Calculations on a Na interstitial in rutile germanium dioxide with DD-RSH-CAM + a hydrogenic model with r2SCAN's band mass (remark: a lower state may be missing; the host's gap may be too wide; this method missed its lab check) yield a (+/0) donor level above the valence band of 5.21 eV and a (+/0) donor level below the conduction band of 0.02 eV.
With r2SCAN-D4//ωB97X-D3(BJ), we obtain for the gas-phase dissociative electron attachment e⁻ + MoO2EtCl → Mo(O)EtCl + O⁻ (remark: not checked against measurements; a ground state's spin is unsure) a thermodynamic energy threshold E_thr at 0 K of 5.34 eV.
Calculations on the etch reaction Mo(s) + 2 Hhfac(g) → Mo(hfac)2(g) + H2(g) of Mo (bulk) (Im-3m) with r2SCAN+rVV10 (remark: another spin state is close in energy) yield an overall energy of reaction per atom etched of 1.04 eV.
With r2SCAN meta-GGA, we obtain for a Ga atom (bonded to 4 O; 3.98 Å from the defect) at an O vacancy holding one H (charge -1; as H on metal; the missing O was bonded to 3 In and 1 Ga; nearest metals Ga at 1.9 Å, In at 2.6 Å, In at 2.7 Å, In at 3.1 Å and Ga at 3.2 Å) in amorphous InGaZnO4 of low density (5.53 g/cm³) (remark: such values missed their lab check; a learned potential made the glass; metals trap two of the electrons, and in HSE06 such forms are almost never as stable as charge +1; includes a lasting rearrangement of the glass; the sign means little, as η is near 1) a quadrupole interaction constant C_Q of the ⁷¹Ga nucleus of -21.1 MHz and an asymmetry parameter of the nuclear quadrupole interaction of 0.99.
Calculations on interstitial C next to interstitial O in 4H-SiC (P63mc) (4H polytype, charge +2, Cs symmetry, local vibrational mode: the 6th highest of 6 found about its light atoms, in a phonon gap) with r2SCAN meta-GGA (remark: its lab check passed, but had no case like this; further local modes may be missing) yield a Δω_harm (¹⁶O → ¹⁸O at the defect O) of -10.0 cm^-1 and a Δω_harm (²⁸Si→³⁰Si, one Si at 1.74 Å from defect O) of -4.8 cm^-1.
With ωB97M-V/SMD//B3LYP-D4, we obtain for the aqueous Sc(OH)2(H2O)-NHSc(OH)2(H2O) + HF + H3O⁺ reaction (Sc–N cleavage, ScN cluster model) (reactants plus 3 explicit H2O, preformed etchant complex conc. 1 M, incoming group attaches to the metal first) (remark: this method missed its lab check; no saddle was found, so a constrained structure stands in for it; includes the metal's uptake of water; the metal may hold too few waters; forms with a further bridge, which can be much lower, were left out) a TS2 electronic energy (Sc-N bond breaks, vs. free reactants) of -213.1 kJ mol⁻¹.
Calculations on the H-transfer step from adsorbed CH3C(N)NCH2O to the Cu(111) surface, CH3C(N)NCH2O* → CH3C(N)NCHO* + H* with rev-vdW-DF2 (remark: this method missed its lab check) yield an activation energy from the adsorbed reactant of 0.75 eV.
With r2SCAN+rVV10, we obtain for (Ca, V)-codoped w-AlN with Ca on 8.33% and V on 4.17% of cation sites (no applied stress, one SQS realization with cell contents Al42Ca4V2N48, uniformly poled (one domain)) (remark: not checked against measurements) a stress-form piezoelectric constant (e33) of 1.58 C/m², a stress-form piezoelectric constant (e31) of -0.56 C/m², a stress-form piezoelectric constant (e15) of -0.31 C/m² and an e31,eff of a substrate-clamped thin film of -1.16 C/m².
Calculations on the H-transfer step from adsorbed CHC to the Ir(111) surface, CHC* → C2* + H* with harmonic transition-state theory on rev-vdW-DF2 (remark: this method missed its lab check on barriers) yield a base-10 logarithm of the forward reaction rate constant in s⁻¹ at 200 °C of -0.7, a base-10 logarithm of the forward reaction rate constant in s⁻¹ at 300 °C of 1.7, a base-10 logarithm of the forward reaction rate constant in s⁻¹ at 400 °C of 3.5 and a 300 °C reverse rate constant per site at unit coverages, log10(k/s⁻¹) of 6.8.
Calculations on a Ru interstitial in disilicon dinitride oxide (Si2N2O) (Cmc2_1) (most stable configuration on the diffusion path) with HSE06 hybrid DFT (remark: a rival form or path lies close; not checked against measurements) yield a relaxation volume in charge state +1 with the Fermi level at the valence band maximum of -0.2 Å^3 and a ΔV_rel (q = +1, EF = EC) of 9.0 Å^3.
With PBEsol + Boltzmann transport with a constant relaxation time, we obtain for V2Al5Ge5 (Cmcm) (r2SCAN structure, axes a < c < b) (remark: the same calculation in r2SCAN missed its lab check on Hall coefficients for a constant mean free path; the mean Hall coefficient's sign depends on the scattering that is assumed) an ordinary Hall coefficient R0 at 295 K in a weak field parallel to a (negative for electron-like carriers) of 1.29 ×10⁻¹⁰ m³/C, an ordinary RH at 295 K (H ∥ b, low-field limit, negative if electron-like) of 0.719 ×10⁻¹⁰ m³/C, an ordinary weak-field Hall coefficient at 295 K with the field along the c axis (negative for electron-like carriers) of 9.91 ×10⁻¹⁰ m³/C and a directional mean of the ordinary Hall coefficient for ωcτ ≪ 1 at 295 K (RH < 0 for electrons) of 3.97 ×10⁻¹⁰ m³/C.
With optB86b-vdW on r2SCAN geometries, we obtain for Co migration by the interstitial mechanism in Ti2N (P42/mnm) (remark: not checked against measurements) a migration energy along [001] of 0.43 eV, a 3D migration barrier of 2.48 eV and a highest saddle-point energy along the Co diffusion path relative to bulk Co of 2.97 eV.
Calculations on the gas-phase reaction AsH2I → AsH + HI with transition-state theory on PBE0-D3(BJ)//ωB97M-V (remark: not checked against measurements; the products need a change of spin) yield a lg(k∞/s⁻¹) at T = 200 °C of -9.2, a lg(k∞/s⁻¹) at T = 300 °C of -5.1 and a lg(k∞/s⁻¹) at T = 400 °C of -2.2.
With r2SCAN ΔSCF on r2SCAN+rVV10 geometries, we obtain for an N atom (in C4H12NSi; bonded to 2 C and Si) of the adsorbed product of the step N-H* + SiH2(NEt2)2 → N-SiH2(NEt2)* + HNEt2 on β-Si3N4(0001) (6.0 NH2/nm², 6.0 NH/nm²) (surface concentration Γ = 0.67 nm⁻²) (remark: its lab check passed, but had no case like this; the product may have lower forms) an EB(N 1s) (adsorbate-free surface E_vac = 0, calibrated to one experimental line) of 402.53 eV, a N 1s core-level shift with respect to the substrate line of 2.11 eV, a N 1s XPS shift due to initial-state effects, measured from the substrate's own peak of 1.43 eV and a final-state component of the N 1s CLS (referenced to the substrate line) of 0.68 eV.
Calculations on Si0.5Ge0.5(100), with OH on each dimer's Si and H on its Ge, on alternate sides of the row, after replacing 2.4 OH per nm² by F (cell area 1.23 nm²) with r2SCAN+rVV10 (remark: from a provisional projection; one random arrangement of the alloy) yield a bond-averaged ICOHP before surface treatment for the surviving backbonds to Ge and Si of a surface Si atom to which the treatment attaches 1 F of -5.36 eV and an average ICOHP per intact back bond to Ge or Si on the modified surface, for surface Si coordinated by 1 added F of -5.44 eV.
Calculations on a substitutional In impurity complexed with a substitutional N impurity in c-silicon (charge-state-specific ground-state geometry) with DD-r2SCAN yield a relaxation volume of the defect with charge 0 of -13.7 Å^3, a rate of change of formation energy with (001) in-plane biaxial tensile strain at charge 0 of 107 meV/%, a strain sensitivity of the defect formation energy under [110] uniaxial tensile stress, signed minimum over orientations (q = 0) of 39 meV/% and a dE_f/dε for uniaxial stress ∥ [110] (ε > 0 in tension, q = 0, max. over orientations) of 61 meV/%.
Calculations on D019 lanthanum trialuminide (r²SCAN geometry) with HSE06 hybrid DFT yield a Sharvin conductance per unit area through the (0001) plane of 0.474 ×10¹⁵ S/m², a Sharvin conductance per unit area through the (10-10) plane of 0.225 ×10¹⁵ S/m², a Sharvin conductance per unit area through the (11-20) plane of 0.227 ×10¹⁵ S/m² and a Sharvin conductance per unit area through the (10-11) plane of 0.399 ×10¹⁵ S/m².
Calculations on a Ge atom occupying a Ga lattice site complexed with a Ga monovacancy in monoclinic gallium oxide (charge -2, on the Ga site with 4 O at 1.84 to 1.87 Å, atom: O with 3 Ga at 1.89 to 1.94 Å, 2.0 Å from the defect) with PBEsol ΔSCF on r2SCAN geometries (remark: such values missed their lab check) yield an O 1s core-level shift relative to the same site in the perfect crystal of -1.85 eV and an O 1s BE shift referenced to the mean over O sites in the pristine host of -1.74 eV.
Calculations on substitutional lanthanum at the Zr site in the 180° polarization domain wall lying on (010) in Pca2_1 ZrO2 (defect at (0, 0, 0) of the nonpolar prototype cell, charge state -1, one per 54 Å² of a wall that preserves the tetragonal pattern and polar-layer registry) with r2SCAN on r2SCAN+rVV10 geometries (remark: not checked against measurements; the wall slides freely from some places; uncorrected for its images' field, which can attract the wall) yield a defect–wall interaction energy, with attraction counted as positive of 0.205 eV.
With rev-vdW-DF2, we obtain for the H-transfer step from adsorbed CH3CHCHC to the Ru(10-11) surface, CH3CHCHC* → CH2CHCHC* + H* a dTS(C-H), breaking bond of 1.48 Å, an abs(ν_imag) at the TS, rigid slab of 826 cm^-1, a net atomic Bader charges summed over the adsorbate in the transition state of -0.73 e and a change in forward activation energy on including zero-point energy of -0.15 eV.
With ωB97X-D3(BJ), we obtain for the gas-phase oxidative-addition TS for Mo(CO)5 + CH3OH → MoH(CH3O)(CO)5 (along the singlet reaction coordinate) a length of the O-H bond being cleaved of 1.61 Å, a bond order (Mayer) of the O–H bond undergoing cleavage of 0.19, an incipient Mo–O bond distance of 2.16 Å, a forming-bond Mo-O Mayer BO of 0.56, an incipient Mo–H bond distance of 1.70 Å and a forming-bond Mo-H Mayer BO of 0.53.
With r2SCAN ΔSCF, we obtain for an O atom (neighbours Ga at 1.83 Å (which has 4 O), Zn at 1.93 Å (3 O), In at 2.16 Å (6 O); 3.09 Å from the defect) at an O vacancy holding one H (charge -1; as H on metal; the missing O was bonded to 2 In, 1 Ga and 1 Zn; nearest metals Zn at 1.9 Å, In at 2.0 Å, In at 2.5 Å, Ga at 2.6 Å and Zn at 3.2 Å) in a-In–Ga–Zn–O with cation ratio In:Ga:Zn = 2:1:2 (remark: not checked against measurements; a learned potential made the glass; metals trap two of the electrons, and in HSE06 such forms are almost never as stable as charge +1; without the cell's charged background, about 0.2 eV higher per unit of positive charge) a core-electron binding energy shift ΔCEBE of O 1s from the O mean in the defect-free film of 0.05 eV.
Calculations on 2H-phase WS2 (P63/mmc) with 6.25% substitution of P for S (dopant density 2.3×10²¹ cm⁻³) (layered crystal in bulk form, neutral dopant superlattice, r2SCAN+rVV10 cell parameters of the undoped host, SOC excluded) with LAK on r2SCAN+rVV10 geometries (remark: not checked against measurements) yield a valence band maximum minus Fermi energy for the pristine crystal with an equal number of holes in the rigid-band picture of 0.759 eV and a DOS(EF) of the pristine host under equivalent rigid-band hole doping of 9.1e+21 per eV per cm³.
With DFT (PBEsol), we obtain for the Σ59 (7-13)[11-2] symmetric tilt grain boundary in diamond-cubic C (remark: from thin grains and few k-points, so it can be tenths of an eV off) an E_HOMO − E_VBM,bulk of -0.30 eV and a lowest unoccupied level measured from the bulk CBM of -0.06 eV.
Calculations on the first transition state in the aqueous cleavage of the Si-N bond of SiF-NH at a corner of the cage Si4(NH)6, whose other corners bear H (a cluster model of silicon nitride) by HF (3 further explicit waters, etchant at 1 mol/L, associative path; at this point: Si-F forms) with B3LYP-D4/C-PCM yield a distance between the central Si and the leaving N of 1.730 Å, an abs(ν_imag) of 137 cm^-1, a Si···F distance for the bond being formed of 2.400 Å and an angle θ between the incipient bond and the bond to the leaving group (LG) of 172 deg.
Calculations on polar orthorhombic (Pca21) HfO2 with uncompensated vacancies on 3.12% of the O sites ((111) film at 0% biaxial strain, Hf32O62 cell, single domain, axis 1 the long one and 3 along the polarization as counted from fluorite) with DFT (PBEsol) (remark: not checked against measurements) yield a stiffness coefficient C11 of 387 GPa, a stiffness coefficient C22 of 383 GPa, a stiffness coefficient C33 of 358 GPa, a stiffness coefficient C23 of 124 GPa, a stiffness coefficient C13 of 116 GPa and a stiffness coefficient C12 of 153 GPa.
Calculations on (Be, Ta) co-doped rutile TiO2 with 1 Be and 2 Ta on Ti sites in 16 formula units (space group Cm, lowest-energy configuration sampled, fully relaxed at zero pressure, a ≤ b in the parent rutile frame) with r2SCAN+rVV10 (remark: not checked against measurements; the rutile cell is partly reconstructed; the rutile cell can't hold a distortion that may lower it; undoped rutile TiO2 comes out much too soft; includes local shifts around the defects) yield a mean Ti polar displacement along the a axis of 0.018 Å, an average polar displacement of Ti along b of 0.006 Å and a mean Ti polar displacement along the c axis of 0.000 Å.
With rev-vdW-DF2, we obtain for Al(CH3CH(CH2)CH3)(CH3CH(CH3)O) adsorbed on Al-terminated Al3Ti(110) an internal C-O bond length of the adsorbate of 1.46 Å.
With r2SCAN meta-GGA, we obtain for Se on O's site in alpha-quartz SiO2 (P3221) (net spin 2 μB at charge +2 and 1 μB at charge +1, in a metastable form at charge +2) (remark: this method missed its lab check) a (2+/+) double donor level above the valence band of 0.16 eV and a (2+/+) double donor level below the conduction band of 6.45 eV.
Calculations on gaseous MgI (name: magnesium monoiodide) with binary-encounter-Bethe (BEB) theory on Hartree-Fock orbitals with an ωB97M-V threshold (remark: not checked against measurements) yield a σ_max (total electron-impact ionization) of 9.50 Å² and an electron energy at the peak of the ionisation cross section of 44 eV.
With ωB97X-D3(BJ), we obtain for the transition state for the gas-phase silylation reaction Al(CH3)3 + Si2H6 → Al(SiH3)(CH3)2 + SiH3CH3 (along the singlet reaction coordinate) an incipient Si–C bond distance of 2.17 Å and a forming-bond Si-C Mayer BO of 0.60.
Calculations on wurtzite ZnO with 8.33% Mg on the cation sublattice (fully relaxed, one Zn44Mg4O48 SQS, lowest unconstrained polarization switching pathway found for 48 f.u.) with r2SCAN+rVV10 yield a cell volume per cation at the saddle point of 23.91 Å^3, an axial ratio c/a of the saddle-point configuration of 1.605 and a theoretical bandgap energy (at the transition state) of 1.41 eV.